Calculations on a surface Ti atom (bonded to 5 N, and to N of the adsorbate; 0.1 Å below the adsorbate-free surface's top heavy atom) beside reacted N2O (split into N2 (on Ti) and O (on Ti)) on clean TiN(100) (surface concentration Γ = 0.86 nm⁻²) with r2SCAN+rVV10 (remark: other products may be lower) yield a shortest Ti–N bond of 2.08 Å, a largest bond length d(Ti–N) of 2.13 Å and a length of the Ti-N bond to the adsorbed species of 2.21 Å.